Computed values

HSE predicts that an aluminum dopant on a cobalt site (site 2 of 4) in Co3Cu [P-6m2] (dopant: Al, 4.17%) (remark: doubtful: the cell isn't fully relaxed) has a density of states within about 0.4 eV of the Fermi level of 0.302 states/eV per atom, a spin polarisation near the Fermi level of -24.56 %, a net spin moment of the cell of 45.81 μB and a largest spin moment on one atom of 2.198 μB.
GGA-PBEsol predicts that a gallium dopant on a silicon site (12-fold site) in C49-TiSi2 (1/36 substitution) has a density of states within about 0.4 eV of the Fermi level of 0.275 states/eV per atom.
HSE predicts that Hf substituting for W in TaWMo3N5 [P3m1] (1 in 4) (remark: doubtful: the cell isn't fully relaxed) has a density of states within about 0.4 eV of the Fermi level of 0.308 states/eV per atom.
r2SCAN+SOC gives Pd2CuIn [P3m1] a density of states within about 0.4 eV of the Fermi level of 0.508 states/eV per atom.
r²SCAN gives a neutral tin antisite on the germanium site (site 6 of 6) in ordered Sn0.25Ge0.75 [R3m] (supercell size: 32 atoms) a density of states within about 0.4 eV of the Fermi level of 0.062 states/eV per atom.
rVV10 gives Nb2WS5Se [Cm] a density of states within about 0.4 eV of the Fermi level of 0.629 states/eV per atom.
HSEsol predicts that a neutral sulfur vacancy defect (site 1 of 2) in Hf4S2Se5Te [P3m1] (supercell size: 48 atoms) has a density of states within about 0.4 eV of the Fermi level of 0.169 states/eV per atom.
HSE gives a phosphorus dopant on a bismuth site in Mg2InBi [P4/mmm] (1/8 substitution) a density of states within about 0.4 eV of the Fermi level of 0.337 states/eV per atom.